Simulation summary

crystal; symmetry; functional; result
SrCuScSe3; Cmcm; r²SCAN; "average self-force constant of Sr 59 N/m; average self-force constant of Cu 67 N/m; average self-force constant of Sc 96 N/m; average self-force constant of Se 104 N/m"
α-MgPd₃; -; r²SCAN; "average self-force constant of Mg 83 N/m; average self-force constant of Pd 120 N/m"
Mg2TeS; R3m; r2SCAN+rVV10; "average self-force constant of Mg 93 N/m; average self-force constant of Te 113 N/m; average self-force constant of S 101 N/m"
ZnCo2F6; P-31m; r2SCAN+U; "average self-force constant of Zn 151 N/m; average self-force constant of Co 216 N/m; average self-force constant of F 113 N/m"
BaTm₂S₄; Pnma, orthorhombic; r2SCAN+rVV10; "average self-force constant of Ba 83 N/m; average self-force constant of Tm 141 N/m; average self-force constant of S 108 N/m"
MgMn₂GaO₆; P1, triclinic; r2SCAN+U; "average self-force constant of Mg 175 N/m; average self-force constant of Mn 363 N/m; average self-force constant of Ga 265 N/m; average self-force constant of O 213 N/m"
TiP₂O₆F₂; P3̄, trigonal; r2SCAN+rVV10; "average self-force constant of Ti 398 N/m; average self-force constant of P 1043 N/m; average self-force constant of O 375 N/m; average self-force constant of F 254 N/m"
Mg₄SnSi; R3̄m, rhombohedral; r²SCAN; "average self-force constant of Mg 66 N/m; average self-force constant of Sn 112 N/m; average self-force constant of Si 92 N/m"
YCrSeO₆; P3̄1c, trigonal; r2SCAN+U; "average self-force constant of Y 180 N/m; average self-force constant of Cr 426 N/m; average self-force constant of Se 649 N/m; average self-force constant of O 245 N/m"
farringtonite-type Co3(PO4)2; P21/c; r2SCAN+U; "average self-force constant of Co 190 N/m; average self-force constant of P 995 N/m; average self-force constant of O 344 N/m"
NiTe₂; Pa3̄, cubic; r²SCAN; "average self-force constant of Ni 77 N/m; average self-force constant of Te 99 N/m"
FeSb₂O₆; P4₂/mnm, tetragonal; r2SCAN+U; "average self-force constant of Fe 190 N/m; average self-force constant of Sb 537 N/m; average self-force constant of O 238 N/m"
SrMgSn; Pnma; r²SCAN; "average self-force constant of Sr 56 N/m; average self-force constant of Mg 57 N/m; average self-force constant of Sn 75 N/m"
Hf₂Zn; I4/mmm, tetragonal; r²SCAN; "average self-force constant of Hf 149 N/m; average self-force constant of Zn 79 N/m"
Fe2WO6; Pbcn; r2SCAN+U; "average self-force constant of Fe 228 N/m; average self-force constant of W 553 N/m; average self-force constant of O 226 N/m"
MgZn2TeO6; C2/c; r²SCAN; "average self-force constant of Mg 177 N/m; average self-force constant of Zn 180 N/m; average self-force constant of Te 747 N/m; average self-force constant of O 243 N/m"
BiAuO₂; P2₁/m, monoclinic; r2SCAN+rVV10; "average self-force constant of Bi 179 N/m; average self-force constant of Au 203 N/m; average self-force constant of O 168 N/m"
Mg₄In₂N; I4₁/amd, tetragonal; r²SCAN; "average self-force constant of Mg 81 N/m; average self-force constant of In 84 N/m; average self-force constant of N 139 N/m"
KNaPrTaO₅; P4/nmm, tetragonal; r²SCAN; "average self-force constant of K 29 N/m; average self-force constant of Na 74 N/m; average self-force constant of Pr 198 N/m; average self-force constant of Ta 688 N/m; average self-force constant of O 202 N/m"
NaCN phase III; -; r²SCAN; "average self-force constant of Na 38 N/m; average self-force constant of C 608 N/m; average self-force constant of N 609 N/m"
6R-CaSi₂; R3̄m, rhombohedral; r²SCAN; "average self-force constant of Ca 75 N/m; average self-force constant of Si 153 N/m"
Fe9O10; P-1; r2SCAN+U; "average self-force constant of Fe 166 N/m; average self-force constant of O 152 N/m"
SrCu(OH)4·H2O; P2/c; r²SCAN; "average self-force constant of Sr 121 N/m; average self-force constant of Cu 260 N/m; average self-force constant of O 403 N/m; average self-force constant of H 272 N/m"
Ca₂Zr₇O₁₆; R3̄, rhombohedral; r²SCAN; "average self-force constant of Ca 95 N/m; average self-force constant of Zr 356 N/m; average self-force constant of O 204 N/m"
Ba₄IrO₆; R3̄c, rhombohedral; r²SCAN; "average self-force constant of Ba 106 N/m; average self-force constant of Ir 490 N/m; average self-force constant of O 120 N/m"
NaScP2S6; Fdd2; r²SCAN; "average self-force constant of Na 25 N/m; average self-force constant of Sc 150 N/m; average self-force constant of P 387 N/m; average self-force constant of S 154 N/m"
A-type Y₂O₃; P3̄m1, trigonal; r²SCAN; "average self-force constant of Y 248 N/m; average self-force constant of O 168 N/m"
Ti₃TaN₄; Pm3̄m, cubic; r²SCAN; "average self-force constant of Ti 158 N/m; average self-force constant of Ta 232 N/m; average self-force constant of N 235 N/m"
KNaNbOF₅; Pna2₁, orthorhombic; r²SCAN; "average self-force constant of K 40 N/m; average self-force constant of Na 63 N/m; average self-force constant of Nb 687 N/m; average self-force constant of O 270 N/m; average self-force constant of F 122 N/m"
D019 Ni₃Sn; -; r²SCAN; "average self-force constant of Ni 124 N/m; average self-force constant of Sn 182 N/m"
Ba₂Cu₂SeSF₂; P4mm, tetragonal; r²SCAN; "average self-force constant of Ba 102 N/m; average self-force constant of Cu 29 N/m; average self-force constant of Se 94 N/m; average self-force constant of S 84 N/m; average self-force constant of F 66 N/m"
Y3SbO3; C2/m; r²SCAN; "average self-force constant of Y 181 N/m; average self-force constant of Sb 93 N/m; average self-force constant of O 149 N/m"